Calculated properties

Compound & Space group & System & Functional & Remark & Result \\
\hline
hydroxylated m-ZrO$_2$(001) with 7.5 bridging OH/nm² & - & band of the bend of OH bonded to two Zr (the 2nd highest in wavenumber of 4 such; one mode per cell) at the reacting site after the step O-H* + MoO2Cl2 → O-MoO2Cl* + HCl, lateral cell size 1.1 nm² & r2SCAN+rVV10 & such values missed their lab check in r2SCAN+rVV10; the product may have lower forms & ω$_{harm}$ 1077 cm^-1; harmonic vibrational frequency upon H-to-D isotopic substitution 779 cm^-1 \\
amorphous indium gallium zinc oxide with an atomic ratio of In:Ga:Zn = 1:2:1 & - & In atom (with a share of the trapped electrons; neighbours O at 2.11, 2.22 and 2.59 Å; nearest metal Zn at 2.64 Å; 3.1 Å from the defect) at interstitial H (charge -1; as a hydroxyl; nearest metals In at 2.6 Å, In at 2.6 Å, Ga at 2.7 Å, Ga at 2.8 Å and Ga at 3.0 Å) & LAK ΔSCF on r2SCAN geometries & not checked against measurements; a learned potential made the glass; metals trap two of the electrons, and in HSE06 such forms are almost never as stable as charge +1; includes a lasting rearrangement of the glass; without the cell's charged background, about 0.2 eV higher per unit of positive charge & In 3d XPS binding energy shift vs. the mean over In atoms in the defect-free film 0.38 eV \\
sublimation Ga2(C4H7O3)2(Me)4(s) → Ga2(C4H7O3)2(Me)4(g) (C4H7O3 has SMILES COC(=O)C(C)[O-]) & - & molecular P21 phase with a 2-formula-unit primitive cell & r2SCAN-D4//rev-vdW-DF2 & the same calculation in rev-vdW-DF2 missed its lab check on differences between like compounds & sublimation energy at 0 K without ZPE 114.3 kJ/mol; latent heat of sublimation at 298 K 109.5 kJ/mol; D4 dispersion correction to the static sublimation energy 71.8 kJ/mol \\
a-InZnO (In:Zn = 2:1) & - & O atom (bonded to 2 In and 1 Zn; to 3 In and 1 Zn without the defect; 3.34 Å from the defect) at interstitial H (charge -1; as a hydroxyl; nearest metals Zn at 2.4 Å, In at 2.6 Å, In at 2.7 Å, Zn at 2.8 Å and In at 2.9 Å) & r2SCAN & such values missed their lab check; a learned potential made the glass; it may ionize in a larger cell; metals trap two of the electrons, and in HSE06 such forms are almost never as stable as charge +1; includes a lasting rearrangement of the glass & ¹⁷O quadrupolar coupling constant C_Q 3.35 MHz; quadrupolar asymmetry parameter η$_Q$ 0.38 \\
one C atom on free-standing monolayer H-phase WSe$_2$ with the closest cross-face pair of Se vacancies & - & TS geometry for crossing the membrane & r2SCAN+rVV10 & bonds of the sheet break open & net spin magnetic moment μ$_s$ 0.00 μB \\
ScAl$_7$N$_8$ & No. 8 & interstitial silicon atom (Si$_\text{i}$), alloy with an ordered atomic arrangement & DD-RSH-CAM & - & distance between Si and its nearest neighbor N in the 0 charge state 1.67 Å \\
gas-phase dissociation SeMePh → SeMe + Ph & - & - & PBE0-D3(BJ)//ωB97X-D3(BJ) & not checked against measurements & bond strength (BDE, 0 K) 3.11 eV \\
rutile GeO$_2$ & No. 136 & gold dopant on a germanium site (Au$_\text{Ge}$), charge state -1, spin S = 1, roughly D2h local symmetry & HSE06 & - & sum of Au atomic spin populations 1.05 electrons; sum of Ge atomic spin populations 0.02 electrons; sum of O atomic spin populations 0.93 electrons \\
C & No. 227 & beryllium-oxygen pair (Be$_\text{C}$–O$_\text{C}$), spin magnetic moments of 1 and 0 μB in charge states -1 and -2, respectively & HISS & this method missed its lab check & transition level ε(-/2-) measured from the VBM 5.09 eV; transition level ε(-/2-) measured down from the CBM 0.93 eV \\
product complex of the gas-phase ligand exchange Ru(CH3)Cp(CO)2 + AlCl3 → RuCpCl(CO)2 + Al(CH3)Cl2 & - & spin singlet & ωB97M-V//ωB97X-D3(BJ) & not checked against measurements & enthalpy minus the summed enthalpies of the isolated reactants, all at 298 K -78.9 kJ/mol \\
hydroxylated anatase TiO$_2$ (001) facet with 4.7 singly coordinated OH groups per nm² & - & C atom (in C4H13N2OTi; bonded to 3 H and N; one of 4 alike) of the adsorbed product of the step O-Ti(NMe2)3* + OH → O-Ti(NMe2)2(OH)* + NMe2 (earlier: Ti(NMe2)4 binds at O-H and loses NMe2 as HNMe2), 0.78 nm⁻² coverage & r2SCAN ΔSCF on r2SCAN+rVV10 geometries & its lab check passed, but had no case like this; the real surface's full reconstruction is left out; the product may have lower forms & C 1s core ionization energy (relative to the vacuum level of the surface with no adsorbate, calibrated using one experimental peak) 290.50 eV \\
AlN(0001), with NH2 on three in four of the top Al atoms and NH3 on the rest, after adsorbing 6.0 HCl per nm² & - & 1.00 nm² cell & r2SCAN+rVV10 & from a provisional projection; the polar slab has an unscreened field & average Al-N back-bond ICOHP before surface modification (bonds that stay intact, surface Al that receives 1 added Cl) -5.76 eV; final-state average ICOHP of the unbroken back bonds to N of surface Al atoms having 1 added Cl neighbors -5.67 eV \\
adsorbate-free β-phase Mo$_2$N(001) & - & ordered monolayer of the carboxylic acid C9H18O2 (R-COOH → RCOO* + ½ H2, R = octyl), coverage 5.54 molecules nm⁻², 1 per surface cell & r2SCAN+rVV10 on rev-vdW-DF2 geometries & this kind of calculation missed its lab check; r2SCAN+rVV10's magnetism here may be an artefact; such changes were mostly too negative & change in work function after coating (Δφ) -0.90 eV \\
regular zinc-oxygen bond near the interface of amorphous Al$_2$O$_3$ on amorphous In$_3$GaZn$_2$O$_8$ & - & 0.6 Å into the amorphous In3GaZn2O8 from interface 2, total charge 0, reaction: Zn-O + H2 → Zn-H + H-O & r2SCAN+rVV10 & one path at one site in one model; may include a change elsewhere in the stack; the top is that of the reactants' approach, before the bond breaks; the reactants have a lower arrangement; not checked against measurements & activation energy of the forward reaction 0.14 eV \\
reaction Ru(C2H5)Cp(CO)2* + O* → Ru(C2H5)(CO)2* + cyclo[CH(O)CHCHCHCH]* on Ru(0001) precovered with 5.0 O per nm² & - & simulation cell of 1.59 nm² in the surface plane & RPBE//rev-vdW-DF2 & the barrier may be too high, as the path starts above the reactants' lowest state; only an estimate, as no saddle converged; the clean surface's cell may differ in width; the clean surface's value is doubtful & change in transition-state energy from the clean surface, with both energies relative to the gas 1.59 eV \\
wurtzite GaN & - & lithium-magnesium pair (Li$_\text{Ga}$–Mg$_\text{Ga}$), spin magnetic moments of 2 and 1 μB in charge states -1 and -2, respectively & HSE06 & the pair isn't bound at some charges; from an extrapolated curve; such barriers missed their lab check, and real ones can be far lower & classical electron capture barrier at charge -1 from the configuration coordinate diagram 0.67 eV; non-radiative electron-capture barrier by Marcus theory, starting from charge state -1 0.94 eV; hole capture barrier E$_b$ (classical, CCD, initial charge state q = -2) 0.12 eV; E$_b$ (Marcus), hole capture, q = -2 0.04 eV \\
loss of one O atom from adsorbed HCOOH to the Ir(211) surface, leaving CHOH* and O*, at a CO precoverage of 9.1 per nm² & - & simulation cell of 1.09 nm² in the surface plane & rev-vdW-DF2 & this method missed its lab check on clean surfaces' barriers; the barrier may be too high, as the path starts above the reactants' lowest state & activation energy from the adsorbed reactant 1.44 eV; activation barrier for the back reaction starting from separately adsorbed products 0.45 eV; TS energy vs. gas-phase reactant 0.84 eV; change in transition-state energy from the clean surface, with both energies relative to the gas 1.32 eV \\
amorphous indium gallium zinc oxide with an atomic ratio of In:Ga:Zn = 4:1:1 & - & Zn atom (neighbours O at 1.91, 1.97 and 1.99 Å; H at 1.73 Å; nearest metal In at 2.95 Å; 1.73 Å from the defect) at interstitial H (charge -1; as H on metal; nearest metals Zn at 1.7 Å, In at 1.9 Å, In at 3.1 Å, Zn at 3.2 Å and In at 3.2 Å) & r2SCAN ΔSCF & not checked against measurements; a learned potential made the glass; usually not the lowest form at this charge; without the cell's charged background, about 0.2 eV higher per unit of positive charge & Zn 2p XPS binding energy shift vs. the mean over Zn atoms in the defect-free film -0.26 eV \\
hydroxylated monoclinic HfO$_2$(001) surface (7.6 bridging OH/nm²) & - & O atom (bonded to C, and to Hf of the surface) of intact adsorbed acetic acid, 0.95 nm⁻² coverage & PBEsol ΔSCF on r2SCAN+rVV10 geometries & not checked against measurements; at best metastable, as a reacted form is lower & O 1s XPS chemical shift referenced to the O atom bonded to C in the free AcOH molecule -0.40 eV \\
quartz (SiO$_2$) & No. 154 & hafnium-zirconium pair (Hf$_\text{Si}$–Zr$_\text{Si}$), charge +1, spin 1/2, about C1 symmetry, nucleus: O with 1 Si at 1.62 Å and 1 Zr at 1.93 Å, 2.48 Å from the atom with the most spin & HSE06 & - & ¹⁷O principal hyperfine coupling constant (smallest in magnitude) -7.24 MHz; ¹⁷O principal hyperfine coupling constant (middle by magnitude) -7.75 MHz; ¹⁷O principal hyperfine coupling constant (largest in magnitude) -41.8 MHz; A$_{iso}$^core(¹⁷O) 9.28 MHz \\
InGaZnO4 & P2/m & N on O's site next to Sn on In's site, with its cations ordered, on the In site with 6 O neighbours at a mean 2.19 Å and the O site with 1 Ga + 3 In neighbours at a mean 2.15 Å, net spin 1 μB at charge +1 and 0 μB at charge 0 & HSE06 & the pair isn't bound at some charges; such values missed their lab check & full width at half maximum of the emission band at 0 K for electron capture at charge +1 0.49 eV \\
subsurface Cl interstitial in Ta(110) & - & 1.6 Cl atoms/nm², lowest-energy site within 2.15 Å below the surface & rev-vdW-DF2 & this method missed its lab check on pure metals; a host atom moved far off its site & energy of absorption per Cl atom from HCl gas, releasing ½ H$_2$ gas (negative for exothermic uptake) 2.39 eV; E$_{rel}$ with respect to Cl_ads 4.91 eV \\
In vacancy near the Al$_2$O$_3$/As-terminated In$_{0.5}$Ga$_{0.5}$As(001) interface & - & in In$_{0.5}$Ga$_{0.5}$As, 2.3 Å off interface 2, lower face (001) of In$_{0.5}$Ga$_{0.5}$As terminated by As against Al$_2$O$_3$, bonded to 4 As & HISS & one site in one model; shallow levels aren't counted; the defect moves or rebonds away from this site & charge state stable throughout the band gap of In$_{0.5}$Ga$_{0.5}$As 1 e \\
slab of Si(110) whose top-layer atoms are each capped with one H & - & etch step (*Si)(*SiH)2SiBr + HBr(g) → (*SiH)2SiBr2 + *SiH (HBr breaking the Si-Si back bond), periodic slab with a lateral area of 1.25 nm² & r2SCAN+rVV10 & - & length of the new silicon–bromine bond in the reaction product 2.24 Å; length of the new silicon–hydrogen bond in the reaction product 1.50 Å \\
monoclinic As2Se3 & P21/c & interstitial Mn & DD-RSH-CAM & a lower state may be missing; a further charge may be stable; this method missed its lab check & highest stable charge state 2 e \\
decomposition of Al(CH$_3$)$_2$ClF* to Al(CH$_3$)ClF* + CH$_3$* on D0₂₃-structured (I4/mmm) ZrAl$_3$(110) with Al termination & - & - & rev-vdW-DF2 & - & stretched Al-C bond length in the TS geometry (bond breaking) 2.17 Å; magnitude of the TS imaginary frequency with the slab atoms held fixed 65 cm^-1; net atomic Bader charges summed over the adsorbate in the transition state -1.11 e; zero-point vibrational energy correction to the forward reaction barrier 0.00 eV \\
[Ce(C$_2$H$_5$NO$_2$)$_2$(OH)$_2$(H$_2$O)$_4$]²⁺ dissolved in water & - & dodecahedral, singlet, ligand bound by 2 carboxyl O, protonated at amine N ×2; ligand, in any protonation state: glycinate & ωB97M-V/SMD//B3LYP-D4 with no outer waters & - & highest occupied molecular orbital (HOMO) energy -10.803 eV; ε$_{LUMO}$ (orbital may be diffuse) -1.355 eV; implicit-solvent free energy of solvation -900.3 kJ/mol; dipole moment μ about the centre of mass 19.78 D \\
elementary step SiH$_2$Cl$_2$* → SiHCl$_2$* + H* on CoSi$_2$(111) (Si termination) with PF$_3$ pre-adsorbed at 1.8 per nm² & - & simulation cell of 1.12 nm² in the surface plane & optB88-vdW//rev-vdW-DF2 & not checked against measurements & ΔE of reaction with adsorbates at infinite separation -0.67 eV \\
CdI2-type HfS$_2$ & - & interstitial iron atom (Fe$_\text{i}$) & HSE06 & a lower state may be missing; this method missed its lab check on levels & emission FWHM at room temperature for hole capture in charge state +1 0.32 eV \\
Co & No. 225 & substitutional-interstitial Ru-O pair (Ru on the Co site), 108-site supercell, 3.07 Å separation, 3 shared host neighbours, O coordinated by 6 Co, parallel moments & RPBE on rescaled r2SCAN geometries & not checked against measurements & binding energy E$_b$ (positive values indicate an attractive interaction) -0.046 eV \\
hexagonal La$_2$O$_3$ & No. 164 & silicon-vacancy pair (Si$_\text{La}$–V$_\text{La}$), charge -2, C1 but nearly Cs symmetry, local vibrational mode: the 4th highest of 5 & r2SCAN & - & mode kinetic energy fraction on O at 1.67 Å from the defect Si atom (higher value of 2 such neighbors) 0.42; fractional contribution to the mode's kinetic energy from the smaller contributor of 2 oxygen atoms 1.67 Å from the defect's silicon 0.30; KE(defect Si)/KE(mode) 0.17; fraction of the mode's kinetic energy on one O atom 1.64 Å from the defect Si atom 0.09 \\
amorphous indium gallium zinc oxide with an atomic ratio of In:Ga:Zn = 1:4:1 & - & O atom (bonded to 1 In and 3 Ga at 1.89 to 2.21 Å), pristine structure from quench run 8 & HSE06 on r2SCAN geometries & such values missed their lab check; a learned potential made the glass & ¹⁷O quadrupolar coupling constant C_Q -2.16 MHz \\